Computed values

| compound | system | theory | remark | solute energy at the most stable free-surface site on either side of the fracture, relative to substitutional solution in bulk Cu (negative = segregates) [eV] |
|---|---|---|---|---|
| Mg in the symmetric tilt Σ3(111)/[1-10] GB of fcc Cu | one solute atom per 0.66 nm² | r²SCAN | not checked against measurements | -0.60 |